DFT results

r²SCAN+rVV10 run on SnO₂Se₂Cl₈ in C2/c finished: DOS effective mass md* of the conduction band = 1.2 m₀, Nc at 300 K = 3.2e+19 per cm³, ΔE to next CB = 0.13 eV, effective hole mass = 4.7 m₀, mh* (DOS) = 6.1 m₀, effective density of states for holes at T = 300 K = 3.7e+20 per cm³
r2SCAN run on Cs₂GeP₄O₁₃ in P1̄ finished: DOS effective mass md* of the conduction band = 0.80 m₀, Nc at 300 K = 1.8e+19 per cm³, ΔE to next CB = 0.06 eV, effective hole mass = 40 m₀, mh* (DOS) = 15 m₀, effective density of states for holes at T = 300 K = 1.5e+21 per cm³